When neutral antisite vanadium on the Nb sublattice in N2 Nb1 V1 (Pmm2, orthorhombic) (32-site supercell, all Δμ = 0 relative to the elemental phases) is calculated with r2SCAN (remark: doubtful: it includes the strain energy of another functional's geometry), the E_f is 0.05 eV.